* Na2Hg3S4 (Pbca): r²SCAN with spin–orbit coupling valence spin splitting 0.00 meV, valence spin splitting coefficient α 0.00 eV Å, conduction spin splitting 0.00 meV, conduction spin splitting coefficient α 0.00 eV Å
* CsBaPSe4 (P21/m): r²SCAN with spin–orbit coupling valence spin splitting 0.00 meV, valence spin splitting coefficient α 0.00 eV Å, conduction spin splitting 0.00 meV, conduction spin splitting coefficient α 0.00 eV Å
* NaCaBr2Cl (Cmcm): r²SCAN with spin–orbit coupling valence spin splitting 0.00 meV, valence spin splitting coefficient α 0.00 eV Å, conduction spin splitting 0.00 meV, conduction spin splitting coefficient α 0.00 eV Å
* KBSe3 (Cc): r²SCAN with spin–orbit coupling valence spin splitting 4 meV, conduction spin splitting 51 meV
* AlN (R3m): r²SCAN with spin–orbit coupling valence spin splitting 0.00 meV, conduction spin splitting 0.00 meV
* K2SrBr4 (Pbam): r²SCAN with spin–orbit coupling valence spin splitting 0.00 meV, valence spin splitting coefficient α 0.00 eV Å, conduction spin splitting 0.00 meV, conduction spin splitting coefficient α 0.00 eV Å
* KMg3Pd(AsO4)3 (C2/c): r²SCAN with spin–orbit coupling valence spin splitting 0.00 meV, valence spin splitting coefficient α 0.00 eV Å, conduction spin splitting 0.00 meV, conduction spin splitting coefficient α 0.00 eV Å
* Pa2MgSb2N2 (C2/m): r²SCAN with spin–orbit coupling valence spin splitting 0.00 meV, valence spin splitting coefficient α 0.00 eV Å, conduction spin splitting 0.00 meV, conduction spin splitting coefficient α 0.00 eV Å